Computed values

| formula | symmetry | functional | remark | static dielectric constant |
|---|---|---|---|---|
| Ga5AlN6 | P31m, No. 157 | r2SCAN | - | 10 |
| MgScGaSnN4 | Pm, No. 6 | PBEsol | doubtful | 12 |